Calculated properties

isolated Ni adatom on Rh(111) under 3% biaxial compressive strain by DFT (PBEsol) (remark: the same calculation in r2SCAN+rVV10 missed its lab check on metal adatoms; functionals disagree on its spin) → adsorption energy referenced to the isolated gas-phase atom (negative if bound) -4.272 eV
single Ti adatom on 3% biaxially tensile-strained Cu(110) by r2SCAN+rVV10 (remark: this method missed its lab check on metal adatoms; the adatom is metastable, as it's lower once it enters or rearranges the surface) → adsorption energy referenced to the isolated gas-phase atom (negative if bound) -4.079 eV